* Si2CN4 in Aea2, Ca on Si's site, with the pure elements as reservoirs: r2SCAN with HSE06 band edges (remark: not converged with the cell's size; not checked against measurements) ΔH_f (E_F = E_VBM + E_g/2) 1.95 eV, preferred defect charge q with the electron chemical potential at mid-gap -2 e
* hexagonal La2O3 in #164, C atom occupying an O lattice site (C_O), total magnetization (μB): 1 for q = +5, 0 for q = +4, metastable minimum for q = +4: HISS (remark: one charge is never the lowest (negative U); an unsure charge correction; such values missed their lab check) vertical luminescence energy for conduction-band electron capture, initial defect charge +5 1.29 eV, vertical optical ionization energy, electron to the conduction band, initial charge state +4 4.64 eV